Simulation summary

| formula | symmetry | case | functional | remark | result |
|---|---|---|---|---|---|
| α-cristobalite SiO2(101) with 4.9 single silanols per nm² | - | reaction O-AlMeCl* + NH2 → O-AlCl(CH2)* + NH3 (hydrogen abstraction by a radical; following O-H* + AlMe2Cl → O-AlMeCl* + CH4; the grafted Al is bonded to one O and one OH of the surface), 1.63 nm² cell | rev-vdW-DF2//r2SCAN+rVV10 | not checked against measurements | reaction energy (from the separated reactants to the separated products) -0.36 eV; reaction energy (from the separated reactants to the adsorbed products, before desorption) -0.47 eV; desorption energy of the gaseous product 0.10 eV |
| cubic C | Fd-3m, #227 | S–O complex (S_{C}–O_{C}), charge +2, atom: S with 3 C at 1.68 Å and 1 O at 2.17 Å, part of the defect | HSE06 ΔSCF on r2SCAN geometries | such values missed their lab check, which had only other elements; one k-point can split like atoms by about 0.3 eV | core-level S 2p binding-energy shift (relative to S on C's site at charge +2) -2.83 eV |
| α-Al2O3 | R-3c | Ga on Al's site next to Mg on Al's site, charge +2, spin 3/2, about C1 symmetry, nucleus: O with 3 Al at 1.90 to 1.99 Å, 2.69 Å from the atom with the most spin, the lower in isotropic coupling's size of 2 such | r2SCAN on HSE06 geometries | - | quadrupole coupling eQVzz/h of ¹⁷O -10.9 MHz; net spin on the atom (in its Voronoi cell) 0.725 electrons |
| amorphous In-Zn-O with In:Zn = 1:2 | - | In atom (bonded to 5 O and 1 H; to 6 O without the defect; 2.08 Å from the defect) at an O vacancy holding one H (charge +1; as H on metal; the missing O was bonded to 2 In and 2 Zn; nearest metals Zn at 2.0 Å, In at 2.1 Å, Zn at 2.1 Å, In at 2.5 Å and Zn at 2.9 Å) | r²SCAN | such values missed their lab check, which had only other elements; a learned potential made the glass | quadrupole coupling C_Q of ¹¹⁵In 146 MHz; field-gradient asymmetry η 0.48 |
| cubic Nb | Im-3m, #229 | free-standing 1.54 nm diameter [110] nanowire, 48 atoms per period | RPBE on rescaled r2SCAN geometries | functionals differ widely on its moments; its moments gain little, and may vanish with more k-points | largest atomic magnetic moment 0.00 μB |
| m-O2Zr | - | Nb–La complex (Nb_{Zr}–La_{Zr}), charge +1, spin 1/2, about C1 symmetry, nucleus: O with 2 Zr at 2.06 to 2.11 Å, 1 O at 2.10 Å and 1 La at 2.36 Å, 2.1 Å from the atom with the most spin | DD-PBE0 on HSE06 geometries | a lower, rearranged state exists | isotropic ¹⁷O hyperfine coupling a -54.6 MHz; axial ¹⁷O hyperfine coupling b (A∥ = a + 2b) -76.4 MHz; quadrupole coupling eQVzz/h of ¹⁷O -7.54 MHz; net spin on the atom (in its Voronoi cell) 0.463 electrons |
| amorphous In-Ga-O with In:Ga = 2:1 | - | In atom (bonded to 6 O at 2.12 to 2.29 Å), non-defective cell, melt-quench realization 7 | r2SCAN with semicore states | such values missed their lab check, which had only other elements; a learned potential made the glass | quadrupole coupling C_Q of ¹¹⁵In 149 MHz |
| bare, unpassivated (001) surface of the monoclinic polymorph of HfO2 | - | N atom (bonded to 2 C and Hf, and to Hf of the surface; N-C 1.47 to 1.48 Å, N-Hf 2.52 Å, N-surface Hf 2.18 Å) of intact adsorbed HfCp(NMe2)3, adsorption density 0.95 nm⁻² | r2SCAN ΔSCF on r2SCAN+rVV10 geometries | not checked against measurements; the surface is metastable, as it has a lower form; partly dissociated, with a bond stretched by over 18%; a bond of the surface opens | core-level N 1s binding-energy shift (relative to N bonded to 2 C and Hf in gaseous HfCp(NMe2)3, a mean over 3 such atoms) 0.71 eV; initial-state part of the N 1s shift (relative to N bonded to 2 C and Hf in gaseous HfCp(NMe2)3, a mean over 3 such atoms) 1.76 eV; final-state (screening) part of the N 1s shift (relative to N bonded to 2 C and Hf in gaseous HfCp(NMe2)3, a mean over 3 such atoms) -1.05 eV |